Compound	Case	Theory	Remark	Calculated gap of the thin slab with its surface states (at the transition state) [eV]
monoclinic HfO$_2$(001) bearing 7.6 bridging OH per nm² (hydroxylated)	reaction O-H* + (O)2SiCl2* → (O)3SiCl* + HCl (later ligand exchange; following O-H* + SiCl4 → O-SiCl3* + HCl and then O-H* + O-SiCl3* → (O)2SiCl2* + HCl; the grafted Si is bonded to three O of the surface), 1.06 nm² cell	r2SCAN+rVV10	the saddle covers only part of the step; the saddle may be that of another motion	3.62